First-principles data

| crystal | space group | theory | remark | result |
|---|---|---|---|---|
| NiCu6Zn | P4/mmm | DFT (r2SCAN) | metallic, and in good metals electrons carry most of the heat | κel at 300 K from the Wiedemann–Franz relation 180 W m⁻¹ K⁻¹; B/G 2.83; vl 5.14 km s⁻¹; transverse sound velocity 2.52 km s⁻¹; mean acoustic wave velocity 2.83 km s⁻¹; Debye temperature 373 K; κph,min 1.1 W m⁻¹ K⁻¹ |
| rhombohedral V₃Mo₃Sn₂ | R32, No. 155 | DFT (r2SCAN) | metallic, and in good metals electrons carry most of the heat | κel at 300 K from the Wiedemann–Franz relation 12 W m⁻¹ K⁻¹; B/G 2.14; vl 6.09 km s⁻¹; transverse sound velocity 3.27 km s⁻¹; mean acoustic wave velocity 3.65 km s⁻¹; Debye temperature 434 K; κph,min 1.1 W m⁻¹ K⁻¹ |
| hexagonal ScMgB₄ | P6/mmm, No. 191 | DFT (r2SCAN) | metallic, and in good metals electrons carry most of the heat | κel at 300 K from the Wiedemann–Franz relation 67 W m⁻¹ K⁻¹; B/G 1.17; vl 10.7 km s⁻¹; transverse sound velocity 6.78 km s⁻¹; mean acoustic wave velocity 7.46 km s⁻¹; Debye temperature 1037 K; κph,min 2.9 W m⁻¹ K⁻¹ |
| NdCoSi2 | Cmcm | DFT (r2SCAN) | metallic, and in good metals electrons carry most of the heat | κel at 300 K from the Wiedemann–Franz relation 21 W m⁻¹ K⁻¹; B/G 1.87; vl 5.85 km s⁻¹; transverse sound velocity 3.27 km s⁻¹; mean acoustic wave velocity 3.64 km s⁻¹; Debye temperature 420 K; κph,min 1.0 W m⁻¹ K⁻¹ |
| Ti6PdSn | Pm-3 | DFT (r2SCAN) | metallic, and in good metals electrons carry most of the heat | κel at 300 K from the Wiedemann–Franz relation 6.5 W m⁻¹ K⁻¹; B/G 2.15; vl 5.81 km s⁻¹; transverse sound velocity 3.11 km s⁻¹; mean acoustic wave velocity 3.48 km s⁻¹; Debye temperature 403 K; κph,min 1.0 W m⁻¹ K⁻¹ |
| tetragonal In₂SbSe | P4/mmm, No. 123 | r²SCAN+rVV10 | metallic, and in good metals electrons carry most of the heat | PBEsol Wiedemann-Franz electronic thermal conductivity κel at 300 K 37 W m⁻¹ K⁻¹; B/G 1.88; vl 3.92 km s⁻¹; transverse sound velocity 2.19 km s⁻¹; mean acoustic wave velocity 2.43 km s⁻¹; Debye temperature 244 K; κph,min 0.52 W m⁻¹ K⁻¹ |
| orthorhombic SrPd | Cmcm, No. 63 | DFT (r2SCAN) | metallic, and in good metals electrons carry most of the heat | κel at 300 K from the Wiedemann–Franz relation 27 W m⁻¹ K⁻¹; B/G 2.06; vl 3.44 km s⁻¹; transverse sound velocity 1.87 km s⁻¹; mean acoustic wave velocity 2.09 km s⁻¹; Debye temperature 207 K; κph,min 0.44 W m⁻¹ K⁻¹ |
| tetragonal Ag₂CuSnS₄ | I-4, No. 82 | DFT (r2SCAN) | metallic, and in good metals electrons carry most of the heat | κel at 300 K from the Wiedemann–Franz relation 13 W m⁻¹ K⁻¹; B/G 4.07; vl 4.20 km s⁻¹; transverse sound velocity 1.81 km s⁻¹; mean acoustic wave velocity 2.04 km s⁻¹; Debye temperature 217 K; κph,min 0.55 W m⁻¹ K⁻¹ |
| Ti5As3 | Pnma | DFT (r2SCAN) | metallic, and in good metals electrons carry most of the heat | PBEsol Wiedemann-Franz electronic thermal conductivity κel at 300 K 2.6 W m⁻¹ K⁻¹; B/G 2.43; vl 6.08 km s⁻¹; transverse sound velocity 3.14 km s⁻¹; mean acoustic wave velocity 3.51 km s⁻¹; Debye temperature 415 K; κph,min 1.1 W m⁻¹ K⁻¹ |
| hexagonal Zr₂Ge | P-62m, No. 189 | DFT (r2SCAN) | metallic, and in good metals electrons carry most of the heat | κel at 300 K from the Wiedemann–Franz relation 16 W m⁻¹ K⁻¹; B/G 1.75; vl 5.69 km s⁻¹; transverse sound velocity 3.24 km s⁻¹; mean acoustic wave velocity 3.60 km s⁻¹; Debye temperature 392 K; κph,min 0.91 W m⁻¹ K⁻¹ |
| CaZr2Pt2 | I4/mmm | DFT (r2SCAN) | metallic, and in good metals electrons carry most of the heat | κel at 300 K from the Wiedemann–Franz relation 37 W m⁻¹ K⁻¹; B/G 3.04; vl 4.31 km s⁻¹; transverse sound velocity 2.06 km s⁻¹; mean acoustic wave velocity 2.32 km s⁻¹; Debye temperature 242 K; κph,min 0.58 W m⁻¹ K⁻¹ |
| Ti5GaAl4 | P4/mmm | DFT (r2SCAN) | metallic, and in good metals electrons carry most of the heat | κel at 300 K from the Wiedemann–Franz relation 42 W m⁻¹ K⁻¹; B/G 1.55; vl 7.26 km s⁻¹; transverse sound velocity 4.28 km s⁻¹; mean acoustic wave velocity 4.74 km s⁻¹; Debye temperature 561 K; κph,min 1.4 W m⁻¹ K⁻¹ |
| TaRhGa | P-62m | DFT (r2SCAN) | metallic, and in good metals electrons carry most of the heat | PBEsol Wiedemann-Franz electronic thermal conductivity κel at 300 K 9.2 W m⁻¹ K⁻¹; B/G 2.31; vl 5.19 km s⁻¹; transverse sound velocity 2.72 km s⁻¹; mean acoustic wave velocity 3.04 km s⁻¹; Debye temperature 365 K; κph,min 0.96 W m⁻¹ K⁻¹ |
| CaYPd4Al2 | P-6m2 | DFT (r2SCAN) | metallic, and in good metals electrons carry most of the heat | κel at 300 K from the Wiedemann–Franz relation 51 W m⁻¹ K⁻¹; B/G 2.48; vl 4.40 km s⁻¹; transverse sound velocity 2.25 km s⁻¹; mean acoustic wave velocity 2.52 km s⁻¹; Debye temperature 281 K; κph,min 0.69 W m⁻¹ K⁻¹ |
| Y2Ti2GeSi | P4mm | DFT (r2SCAN) | metallic, and in good metals electrons carry most of the heat | κel at 300 K from the Wiedemann–Franz relation 11 W m⁻¹ K⁻¹; B/G 1.49; vl 5.94 km s⁻¹; transverse sound velocity 3.54 km s⁻¹; mean acoustic wave velocity 3.92 km s⁻¹; Debye temperature 423 K; κph,min 0.95 W m⁻¹ K⁻¹ |
| tetragonal V₃Al | P4/mmm, No. 123 | DFT (r2SCAN) | metallic, and in good metals electrons carry most of the heat | κel at 300 K from the Wiedemann–Franz relation 21 W m⁻¹ K⁻¹; B/G 1.58; vl 6.97 km s⁻¹; transverse sound velocity 4.09 km s⁻¹; mean acoustic wave velocity 4.53 km s⁻¹; Debye temperature 557 K; κph,min 1.4 W m⁻¹ K⁻¹ |
| hexagonal Cu₅Au | P-62m, No. 189 | DFT (r2SCAN) | metallic, and in good metals electrons carry most of the heat | κel at 300 K from the Wiedemann–Franz relation 230 W m⁻¹ K⁻¹; B/G 3.71; vl 4.37 km s⁻¹; transverse sound velocity 1.95 km s⁻¹; mean acoustic wave velocity 2.20 km s⁻¹; Debye temperature 281 K; κph,min 0.85 W m⁻¹ K⁻¹ |
| tetragonal NbNi₄Al₅ | P4/mmm, No. 123 | DFT (r2SCAN) | metallic, and in good metals electrons carry most of the heat | κel at 300 K from the Wiedemann–Franz relation 61 W m⁻¹ K⁻¹; B/G 1.90; vl 6.94 km s⁻¹; transverse sound velocity 3.86 km s⁻¹; mean acoustic wave velocity 4.30 km s⁻¹; Debye temperature 548 K; κph,min 1.5 W m⁻¹ K⁻¹ |
| tetragonal YPd₅Te | P4/mmm, No. 123 | DFT (r2SCAN) | metallic, and in good metals electrons carry most of the heat | κel at 300 K from the Wiedemann–Franz relation 20 W m⁻¹ K⁻¹; B/G 3.64; vl 4.24 km s⁻¹; transverse sound velocity 1.90 km s⁻¹; mean acoustic wave velocity 2.15 km s⁻¹; Debye temperature 242 K; κph,min 0.64 W m⁻¹ K⁻¹ |
| cubic Cu₇Zn | Fm-3m, No. 225 | DFT (r2SCAN) | metallic, and in good metals electrons carry most of the heat | κel at 300 K from the Wiedemann–Franz relation 280 W m⁻¹ K⁻¹; B/G 3.03; vl 4.97 km s⁻¹; transverse sound velocity 2.38 km s⁻¹; mean acoustic wave velocity 2.68 km s⁻¹; Debye temperature 351 K; κph,min 1.1 W m⁻¹ K⁻¹ |
| rhombohedral Hf₃NbC₂N₂ | R-3m, No. 166 | DFT (r2SCAN) | metallic, and in good metals electrons carry most of the heat | κel at 300 K from the Wiedemann–Franz relation 32 W m⁻¹ K⁻¹; B/G 1.43; vl 6.62 km s⁻¹; transverse sound velocity 3.98 km s⁻¹; mean acoustic wave velocity 4.40 km s⁻¹; Debye temperature 577 K; κph,min 1.6 W m⁻¹ K⁻¹ |
| tetragonal Pt₅InAs | P4/mmm, No. 123 | DFT (r2SCAN) | metallic, and in good metals electrons carry most of the heat | PBEsol+SOC carrier thermal conductivity LσT at 300 K 44 W m⁻¹ K⁻¹; B/G 3.19; vl 4.21 km s⁻¹; transverse sound velocity 1.98 km s⁻¹; mean acoustic wave velocity 2.23 km s⁻¹; Debye temperature 261 K; κph,min 0.70 W m⁻¹ K⁻¹ |
| TbPdSb2 | P4/nmm | DFT (r2SCAN) | metallic, and in good metals electrons carry most of the heat | κel at 300 K from the Wiedemann–Franz relation 17 W m⁻¹ K⁻¹; B/G 2.44; vl 3.59 km s⁻¹; transverse sound velocity 1.85 km s⁻¹; mean acoustic wave velocity 2.07 km s⁻¹; Debye temperature 215 K; κph,min 0.49 W m⁻¹ K⁻¹ |
| tetragonal ScW₂Al₄ | I4/mmm, No. 139 | DFT (r2SCAN) | metallic, and in good metals electrons carry most of the heat | κel at 300 K from the Wiedemann–Franz relation 40 W m⁻¹ K⁻¹; B/G 1.55; vl 6.23 km s⁻¹; transverse sound velocity 3.67 km s⁻¹; mean acoustic wave velocity 4.06 km s⁻¹; Debye temperature 476 K; κph,min 1.2 W m⁻¹ K⁻¹ |
| tetragonal ZrAl₂Si | I4/mmm, No. 139 | DFT (r2SCAN) | metallic, and in good metals electrons carry most of the heat | PBEsol Wiedemann-Franz electronic thermal conductivity κel at 300 K 28 W m⁻¹ K⁻¹; B/G 1.51; vl 7.17 km s⁻¹; transverse sound velocity 4.25 km s⁻¹; mean acoustic wave velocity 4.71 km s⁻¹; Debye temperature 549 K; κph,min 1.3 W m⁻¹ K⁻¹ |
| tetragonal Y₂BC₂ | I4/mmm, No. 139 | DFT (r2SCAN) | metallic, and in good metals electrons carry most of the heat | κel at 300 K from the Wiedemann–Franz relation 25 W m⁻¹ K⁻¹; B/G 2.90; vl 6.03 km s⁻¹; transverse sound velocity 2.93 km s⁻¹; mean acoustic wave velocity 3.29 km s⁻¹; Debye temperature 402 K; κph,min 1.1 W m⁻¹ K⁻¹ |
| tetragonal TiPt₂Cu | I4/mmm, No. 139 | DFT (r2SCAN) | metallic, and in good metals electrons carry most of the heat | κel at 300 K from the Wiedemann–Franz relation 74 W m⁻¹ K⁻¹; B/G 2.40; vl 4.92 km s⁻¹; transverse sound velocity 2.54 km s⁻¹; mean acoustic wave velocity 2.85 km s⁻¹; Debye temperature 350 K; κph,min 0.95 W m⁻¹ K⁻¹ |
| tetragonal Zr₄N₅ | I4/m, No. 87 | DFT (r2SCAN) | metallic, and in good metals electrons carry most of the heat | PBEsol Wiedemann-Franz electronic thermal conductivity κel at 300 K 13 W m⁻¹ K⁻¹; B/G 1.63; vl 7.89 km s⁻¹; transverse sound velocity 4.58 km s⁻¹; mean acoustic wave velocity 5.09 km s⁻¹; Debye temperature 643 K; κph,min 1.7 W m⁻¹ K⁻¹ |
| BaIr2GaAs | I4mm | DFT (r2SCAN) | metallic, and in good metals electrons carry most of the heat | κel at 300 K from the Wiedemann–Franz relation 29 W m⁻¹ K⁻¹; B/G 1.54; vl 3.71 km s⁻¹; transverse sound velocity 2.19 km s⁻¹; mean acoustic wave velocity 2.43 km s⁻¹; Debye temperature 261 K; κph,min 0.59 W m⁻¹ K⁻¹ |
| Nb4C2PS | P-6m2 | DFT (r2SCAN) | metallic, and in good metals electrons carry most of the heat | κel at 300 K from the Wiedemann–Franz relation 22 W m⁻¹ K⁻¹; B/G 1.75; vl 7.38 km s⁻¹; transverse sound velocity 4.20 km s⁻¹; mean acoustic wave velocity 4.67 km s⁻¹; Debye temperature 581 K; κph,min 1.5 W m⁻¹ K⁻¹ |
| tetragonal NaGa₄ | I4/mmm, No. 139 | DFT (r2SCAN) | metallic, and in good metals electrons carry most of the heat | κel at 300 K from the Wiedemann–Franz relation 54 W m⁻¹ K⁻¹; B/G 1.98; vl 4.11 km s⁻¹; transverse sound velocity 2.26 km s⁻¹; mean acoustic wave velocity 2.52 km s⁻¹; Debye temperature 278 K; κph,min 0.66 W m⁻¹ K⁻¹ |
| L12 ScIr3 | Pm-3m | DFT (r2SCAN) | metallic, and in good metals electrons carry most of the heat | κel at 300 K from the Wiedemann–Franz relation 35 W m⁻¹ K⁻¹; vl 5.00 km s⁻¹; transverse sound velocity 2.67 km s⁻¹; mean acoustic wave velocity 2.98 km s⁻¹; Debye temperature 360 K; κph,min 0.94 W m⁻¹ K⁻¹ |